formula & space group & functional & result \\
\hline
cubic perovskite SrCrO3 & Pm-3m & PBEsol+DMFT at 600 K & relative DMFT spectral weight of the magnetic ions at the poorer gap edge (taken as 0 for no gap or a gap set by a wide band) 0.00 % \\
Co2MgNi2Y(031) & Imm2, No. 44 & r²SCAN & surface energy σ 1.83 J/m² \\
Ca3I3P & I4_132, No. 214 & r²SCAN & calculated energy gap 2.48 eV \\
Ti6In2O & C2/m & r²SCAN+DMFT at 600 K with a fixed double counting, paramagnetic & DMFT gap in the paramagnetic phase 0.0 eV; effective mass enhancement from dynamical mean-field theory 1.30; DMFT instantaneous local magnetic moment 1.625 μB; long-time local moment from DMFT 0.23 μB \\
LaMoO4 & C2/c & r²SCAN+U & formation energy -2.87 eV per atom \\
CoErIn5 & P4/mmm, No. 123 & r²SCAN & mass density 8.75 g/cm³; decomposition energy (negative if stable) 1 meV atom⁻¹; electronic DOS g(E_F) 0.32 per eV per atom \\
Fe4MnO8Zn & F-43m, No. 216 & r²SCAN+U & cell volume per atom 10.9 A^3/atom \\
CuTaF6 & P42/mcm & r²SCAN+rVV10 & calculated energy gap 1.35 eV \\
K3S4Sb(100) & I-43m, No. 217 & r²SCAN & surface energy σ 0.27 J/m² \\
Fe4CoGa & P4/mmm & the RPA on formation and cohesion (on r²SCAN's orbitals) & RPA cohesive energy 4.06 eV per atom \\
RhScTe & F-43m, No. 216 & a photovoltaic cell's simulation (drift-diffusion, with HSE06's gap and AMSET on r²SCAN's bands) & monochromatic cell efficiency η at 520 nm 18.4 %; J–V curve fill factor at a laser wavelength of 520 nm 76 %; J_sc/P_in (520 nm laser) 418 mA/W; open-circuit voltage under 520 nm laser illumination 0.58 V \\
N2Pb2TiZr3(10-11) & P3m1, No. 156 & r²SCAN & surface energy σ 1.29 J/m² \\
CoNiTi2(111) & Fm-3m, No. 225 & r²SCAN & work function 3.54 eV \\
GaNbO6Zr & P4_2nm, No. 102 & r²SCAN & formation energy -2.90 eV per atom \\
Co2FeSc & R-3m, No. 166 & r²SCAN & formation energy -0.23 eV per atom \\
AgCoHf4 & F-43m, No. 216 & r²SCAN & rigidity modulus 46 GPa; Young modulus 124 GPa \\